1. PbSi₄O₉ (space group C2, no. 5): vdW-DF3-opt2 (remark: doubtful) orientationally averaged effective hole mass (harmonic average) 2.579 m0
2. CdZn₂S₂Te (space group P3m1, no. 156): mBJ orientationally averaged effective hole mass (harmonic average) 0.391 m0